Ba$_2$Zn$_2$P$_2$O (No. 12), at 300 K by DFT (r2SCAN) => phononic part of the thermal conductivity 3.0 W m⁻¹ K⁻¹, isotopically pure lattice thermal conductivity 3.0 W m⁻¹ K⁻¹, polycrystalline lattice thermal conductivity (100 nm grain size) 2.0 W m⁻¹ K⁻¹, phonon thermal diffusivity D$_{ph}$ 1.7 mm²/s, volumetric heat capacity at constant volume 1.79 MJ/(m³ K), heat-capacity-weighted anharmonic phonon linewidth as a percentage of frequency 3.4
NaHoNiWO6 (P21), at 300 K by r2SCAN+U => force from third-order IFCs as % of that from second-order IFCs at classical thermal displacements 16, % of heat-carrying phonon scattering from 4ph processes 5, percent of lattice heat conduction due to interband phonon tunneling 9